| Crystal | Symmetry | Method | Remark | Result | observed |
|---|---|---|---|---|---|
| SrTiO₃ | Ima2, No. 46 | r2SCAN | - | density ρ 5.10 g cm⁻³; atomization energy per atom 6.45 eV/atom | SrTiO3 (Pm-3m): density = 5.123 g/cm³ (298 K) |
| FeB-type LaSi(010) surface | - | r2SCAN+rVV10 | - | WF 2.9 eV | - |
| LiCa₇Mg₁₆F₄₈ | P1, No. 1 | r2SCAN | - | calculated band-gap energy 1.1 eV | - |
| TlO(OH) | Pmn2₁, No. 31 | r2SCAN+rVV10 | - | E_f -0.9 eV/atom | - |
| kappa-phase Hf₉Mo₄P | - | r2SCAN | - | calculated band-gap energy 0.0 eV | - |
| KVF₆ | Ia-3, No. 206 | r2SCAN | - | calculated band-gap energy 3.7 eV | - |
| Ac₃AlTe₆ | P2₁2₁2, No. 18 | r2SCAN | - | volume per atom 36 Å³ per atom | - |
| Sn₃B₂S₆ | R-3m, No. 166 | PBEsol | - | bulk elastic modulus 30 GPa | - |
| HfAuIn(311) surface | F-43m, No. 216 | PBEsol | may be polar | surface energy σ 1.8 J m⁻² | - |
| InGaSe3 | R3m | r2SCAN+rVV10 | - | E_f -0.7 eV/atom | - |
| Li₃Ag₂AuGa₄Al₂O₁₂ | C2/m, No. 12 | r2SCAN | - | calculated Eg^dir 2.52 eV | - |
| ThCr2Si2-type LaCo2Si2 | I4/mmm | r2SCAN | - | net magnetic moment μ 0.0 μ_B/atom | - |